{"compound": "AlWO4", "space_group": "Pmn21", "system": "(010) surface", "method": "r2SCAN+U", "ionisation energy [eV]": 7.41}
{"compound": "Mg₄SnW₂O₁₂ (0001) surface", "space_group": "R3̄, No. 148", "method": "r²SCAN", "ionisation energy [eV]": 8.25}
{"compound": "α-carbon tetrafluoride (100) surface", "space_group": "C2/c, No. 15", "method": "r2SCAN+rVV10", "ionisation energy [eV]": 10.82}
{"compound": "Y2Be2SiO7", "space_group": "P-421m", "system": "(100) surface", "method": "r²SCAN", "ionisation energy [eV]": 5.99}